DFT results

We ran HSE06+D3(BJ) on substitutional As on the Se site (As_Se) (site 6 of 7) in Ge1 S1 Se7 Sn3 (#156) (1 in 21) (remark: doubtful: it includes the strain energy of another functional's geometry) and found that its substitution energy is 2.0 eV.